DFT results

Q: What does SevenNet-0 (machine-learned potential) give for Hf3ZrC4 (Pm-3m)?
A: The energy of mixing from ZrC and HfC in the Fm-3m structure is 0.828 meV/atom.

Task: estimate the PBE result for HfZrC2 (P4/mmm) (remark: doubtful: it includes the strain energy of another functional's geometry).
Answer: energy of mixing from ZrC and HfC in the Fm-3m structure 0.882 meV/atom